Calculated properties

Ag2CdSiSe3Te (Cm, #8), ε_biax = +1.5% in the (100) plane | DFT-PBEsol | calculated Eg 0.20 eV